SrNi3 in R-3m, no. 166; OFR2; formation energy per atom -0.04 eV/atom
GeS2 in Pna21, on the lattice of SiS2; r2SCAN; calculated Eg 2.68 eV; vs measured: unstrained GeS2 (amorphous, glass): optical gap = 3.2 eV (approximate)
Al8CoPtNi2 in C2/m; r²SCAN-L; volume 13.5 Å^3/atom
Pb4Si3C in P3m1, no. 156; PET-OMAD-S (machine-learned potential); C44 9.48 GPa; νH 0.341; polycrystalline longitudinal sound velocity 3.188 km s⁻¹; polycrystalline transverse sound velocity 1.565 km s⁻¹; elastic-constant Debye temperature TD 175.0 K
Be3Hg2ZnS6 in P3m1, no. 156, -3.6% isotropic strain within the (0001) plane; PBEsol; volume 17.3 Å^3/atom
AgC2Se2O6F6 in P-1, no. 2; r²SCAN+D3(BJ); volumetric mass density 3.272 g/cm³; average nearest-neighbor distance 1.517 Å; cell length a 5.063 Å; b lattice parameter 5.177 Å; cell length c 11.21 Å; mean separation ⟨d⟩ between selenium and its 3 closest neighbors 1.636 Å
Al2B2N2SbAs in Cm; HISS; volume 13.1 Å^3/atom
Ag3PoF in Pm-3m; r2SCAN; cell length a 4.690 Å; volumetric mass density 8.877 g/cm³; average nearest-neighbor distance 2.539 Å; mean separation ⟨d⟩ between silver and its 2 closest neighbors 2.345 Å
ordered CdSiP0.5SbAs0.5 in C2, no. 5; PBEsol; volume 25.8 Å^3/atom
cobalt distannide in Fm-3m, no. 225, (001) plane strained biaxially by +1%, remaining dimensions unchanged; HSE06; calculated Eg 0.00 eV
ordered V3Ge0.5Sn0.5 in Pm-3, no. 200; PET-OMat-S (machine-learned potential) (remark: without LO-TO splitting); maximum zone-center phonon frequency (no LO-TO splitting) 259 cm-1
YGaN2 in R3m, no. 160, in the ScGaN2 lattice; PET-OMat-S (machine-learned potential) (remark: without LO-TO splitting); maximum zone-center phonon frequency (no LO-TO splitting) 762 cm-1